Calculations on Ta3MnFe2 (P4/mmm) with TM (remark: doubtful) yield a net magnetic moment μ of 0.30 Bohr magnetons per atom.
With BLYP, we obtain for FeB2 (P6/mmm) (on the lattice of TaB2) a net magnetic moment μ of 1.04 Bohr magnetons per atom.
Calculations on Ti2Cu3 (P4/nmm) (+2.4% biaxial strain in the (001) plane) with HSE yield a net magnetic moment μ of 0.09 Bohr magnetons per atom.
Calculations on Sc3FeS6 (R-3) with r²SCAN yield a net magnetic moment μ of 0.50 Bohr magnetons per atom.
Calculations on MnZnGa4O8 (F-43m) (+2% biaxial strain in the (111) plane, other dimensions held) with GGA-PBEsol yield a net magnetic moment μ of 0.36 Bohr magnetons per atom.
Calculations on nickel pyrovanadate (Ni2V2O7) (C2/c) (on the lattice of Zn2V2O7) with r²SCAN yield a net magnetic moment μ of 0.36 Bohr magnetons per atom.
With TM, we obtain for cesium hexabromouranate(IV) (Cs2UBr6) (Fm-3m) a net magnetic moment μ of 0.22 Bohr magnetons per atom.
Calculations on Cs2KCrF6 (Fm-3m) with r²SCAN+rVV10 yield a net magnetic moment μ of 0.30 Bohr magnetons per atom.
With r²SCAN, we obtain for TiMn4Mo5 (P4/mmm) (remark: doubtful) a net magnetic moment μ of 0.48 Bohr magnetons per atom.
Calculations on Ba3SrRh2O8 (P-3m1) with r²SCAN yield a net magnetic moment μ of 0.14 Bohr magnetons per atom.
With r²SCAN, we obtain for PtPd2Ni6 (C2/m) (on the lattice of PtPd2Cu6) a net magnetic moment μ of 0.68 Bohr magnetons per atom.
With mBEEF, we obtain for W2FeB2 (P4/mbm) (+0.5% uniaxial strain along [001]) a net magnetic moment μ of 0.40 Bohr magnetons per atom.
Calculations on Pd3Co (P63/mmc) (-0.75% biaxial strain in the (0001) plane) with GGA-PBEsol yield a net magnetic moment μ of 0.78 Bohr magnetons per atom. Experimentally, unstrained Pd3Co (phase not stated) has a saturation moment per atom of 0.85 μB (extrapolated to 0 K and infinite field, magnetic induction).
Calculations on Nd2Co2Al (Immm) (at 10 GPa) with SOGGA yield a net magnetic moment μ of 1.15 Bohr magnetons per atom.
Calculations on neptunium tribromide (NpBr3) (P63/m) (+2.4% biaxial strain in the (0001) plane, other dimensions held) with r²SCAN yield a net magnetic moment μ of 1.00 Bohr magnetons per atom.
With r²SCANh, we obtain for NiTeMoO6 (P21212) (remark: not the ground state) a net magnetic moment μ of 0.22 Bohr magnetons per atom.